SnHg2Cs2Cl4 in I4/mmm by r2SCAN+rVV10 => Cs 5p PDOS per atom integrated over occupied states 6.0, DOS-weighted average of E − E_F over occupied Cs 5p states -8.89 eV, Hg 5d PDOS per atom integrated over occupied states 10, DOS-weighted average of E − E_F over occupied Hg 5d states -6.90 eV, Sn 5s PDOS per atom integrated over occupied states 1.8, DOS-weighted average of E − E_F over occupied Sn 5s states -6.33 eV
Cu2EuSrS2F2 in P4mm by r²SCAN => V_zz at the Sr nucleus -0.24 ×10²¹ V/m², asymmetry parameter η of the Sr EFG tensor 0.00, magnitude of e²qQ/h at the Sr site 1.78 MHz, max. NQR freq. (Sr) 0.296 MHz, V_zz at the Eu nucleus 0.21 ×10²¹ V/m², asymmetry parameter η of the Eu EFG tensor 0.00
SnIn3La2 in Pmm2 by r²SCAN => Fermi-level density of states g(E_F) in the presence of SOC 0.42 per eV per atom
Mg7Zn2In2 in C2/m by r²SCAN => ΔH_f -0.1 eV/atom
Sc2MgI6 in C2/m by r2SCAN+rVV10 => V/N 34 Å³/atom
americium oxychloride (AmOCl) in P4/nmm by r²SCAN => K_0 77 GPa
PtBaAs in I41md by r2SCAN+rVV10 => Fermi-level density of states g(E_F) in the presence of SOC 0.51 per eV per atom
InCuLa2Se4 in Cmcm by r2SCAN+rVV10 => mean Bader atomic volume of lanthanum 21.8 Å^3, mean Bader atomic volume of copper 15.3 Å^3, mean Bader atomic volume of indium 29.9 Å^3, mean Bader atomic volume of selenium 34.0 Å^3
Co3Zr5 in P63/mcm by r²SCAN => V/N 18 Å³/atom
Ga7InZn12 in R-3m by r²SCAN => lightness (L*) 95, CIE a* 0.00, CIELAB yellow-blue coordinate b* 0.00, C* 1
Bi2SrS4 in R-3m by r2SCAN+rVV10 shifted to the HSE06 gap => long-wavelength limit of the optical refractive index n_∞ 2.94, high-frequency dielectric constant 8.67, optical constant n at 589 nm 3.36, double refraction at long wavelengths 0.229, birefringence at 589 nm 0.330, photon energy hν at the 1 per micron onset of direct absorption 2.16 eV
BiIn2Mg9 in P4/mmm by r²SCAN => In 5s PDOS per atom integrated over occupied states 1.7, DOS-weighted average of E − E_F over occupied In 5s states -5.64 eV, In 5p PDOS per atom integrated over occupied states 3.6, DOS-weighted average of E − E_F over occupied In 5p states -2.48 eV, Bi 6s PDOS per atom integrated over occupied states 1.9, DOS-weighted average of E − E_F over occupied Bi 6s states -11.49 eV
V3Zr2Si in P63/mmc by r²SCAN => real part of the dielectric function at 633 nm -1.6, imaginary part of the dielectric constant at a wavelength of 633 nm 22
SnY2Ge2 in Cmmm by r²SCAN => N(E_F) 0.46 per eV per atom
C16H12CdN2O8 in P2/c by r2SCAN+rVV10 => energy above the hull (EAH) 219 meV/atom, cohesive energy 5.18 eV/atom, theoretical density 1.92 g/cm^3
Sn2MnCuTe5 in Cmc21 by r2SCAN+rVV10 => Cu local moment -0.06 μ_B, Mn local moment 3.84 μ_B
CoSnS in P21/c by r²SCAN => nearest-neighbour Co–S distance 2.19 Å, nearest-neighbour Co–Sn distance 2.57 Å
CuAuO2 in P63/mmc by r²SCAN => unscreened free-carrier plasma energy ħω_p 3.41 eV, minimum unscreened plasma energy over polarizations 2.77 eV, lowest plasmon excitation energy 1.55 eV, photon-energy span of the clear window above the plasmon 0.00 eV, total solar absorptance of an opaque surface 57 %, light transmittance τ_v of a 10 nm layer 49 %
Co6Fe in C2/m by r²SCAN => mean Bader atomic volume of iron 10.6 Å^3, mean Bader atomic volume of cobalt 11.2 Å^3
calcium niobium oxynitride (CaNbO2N) in P21/c by r2SCAN + spin-orbit coupling => r2SCAN E_g w/ SOC 0.99 eV [measured: CaNbO2N (perovskite, Pnma): band gap 2.0 eV]
AlCu2Pt5 in Pbam by r²SCAN => avg. Im ε_inter for λ from 800 to 2500 nm 66
RuLa4Ge in C2/c by r²SCAN => C44 24.1 GPa, C55 22.4 GPa, C66 14.2 GPa, C15 15.2 GPa, C25 3.2 GPa, C35 1.5 GPa
Sn2Zn2Ca in C2/m by r²SCAN => Zn 3d PDOS per atom integrated over occupied states 10, DOS-weighted average of E − E_F over occupied Zn 3d states -8.01 eV, Sn 5s PDOS per atom integrated over occupied states 1.7, DOS-weighted average of E − E_F over occupied Sn 5s states -7.89 eV, Sn 5p PDOS per atom integrated over occupied states 3.7, DOS-weighted average of E − E_F over occupied Sn 5p states -3.04 eV
TaSr3O6 in P21/c by r²SCAN => net μ_spin (SOC) 1.00 μB per formula unit